Simulation summary

hexagonal Mo1 N3 Nb2 (P-6m2, no. 187), at 4 GPa by PET-OMAD-S (machine-learned potential) -> volume 10 Å^3/atom
rhombohedral H1 O3 Ta1 (R-3, no. 148) by GGA-PBE -> computed energy band gap 2.8 eV; vs observed: H1 O3 Ta1 (phase not stated): optical gap = 4.7 eV (powder, described as N-doped, UV-vis diffuse reflectance)